DFT results

Within rev-vdW-DF2, (CH₃)₂NNH₂(ads) on C₆H₆-precovered Mo(110) with a C₆H₆ areal density of 1.7 × 10^14 cm⁻² (slab cell with a surface area of 1.75 nm²) is found to have a shortest adsorbate-to-substrate N–Mo bond distance of 2.30 Å, a C–N bond length in the adsorbate of 1.48 Å and an intra-adsorbate N–N bond length of 1.48 Å.